Computed values

r2SCAN run on Ru (P63/mmc, #194), Al_Ru-B_i pair, 96-site supercell, 4.51 Å apart, sharing 1 host neighbour, B beside 6 Ru finished: shortest B-Ru distance = 1.99 Å